DFT results

Calculations on trigonal Ta₂C(01-11) on an emplectite BiCuS₂(001) substrate with r2SCAN+rVV10 with HSE06 band edges (remark: this method failed a lab check: a barrier's change between two metals on one substrate) yield an n-type SBH of 0.19 eV.

With r2SCAN+rVV10 with HSE06 band edges, we obtain for hexagonal NdGa₂(0001) on a cubic BP(111)B substrate (remark: this method failed a lab check: a barrier's change between two metals on one substrate; 4f levels left out) an n-type SBH of 1.18 eV and a p-type SBH of 0.77 eV.

With r2SCAN+rVV10 with HSE06 band edges, we obtain for TaN(10-10) (P-62m) on a cubic InSb(110) substrate (remark: this method failed a lab check: a barrier's change between two metals on one substrate) an n-type SBH of -0.14 eV and a p-type SBH of 0.20 eV.

With r2SCAN+rVV10 with HSE06 band edges, we obtain for the Os(0001)–β-NaFeO2-structured LiGaO₂(100) interface an n-type SBH of 1.79 eV.